Simulation summary

Calculations on butanethiol adsorbed on H-covered Ru(0001) (1 ML, fcc sites) (1.01 nm² surface unit cell) with r2SCAN+rVV10 yield a shortest adsorbate–surface S–Ru distance (S of the adsorbate, Ru of the surface) of 3.38 angstrom and a sum of the Bader net atomic charges over the adsorbed molecule of 0.07 e.